First-principles data

| Crystal | Symmetry | System | Theory | Sommerfeld coefficient γ in r2SCAN, with any correction for spin-orbit coupling [mJ/(mol K²)] |
|---|---|---|---|---|
| Cu2ZnS6 | Pnnm | spin-orbit: if heavy | r2SCAN with the coupling to phonons | 9.75 |